Computed values

Formula	Space group	Functional	Calculated band-gap energy [eV]
ordered Mg0.5Hg0.5S	Cm	MS2	1.39